Computed values

1. tantalum diselenide (TaSe₂), two-dimensional crystal, +2% in-plane uniaxial strain perpendicular to the shortest lattice vector, other dimensions fixed: WC work function Φ 5.46 eV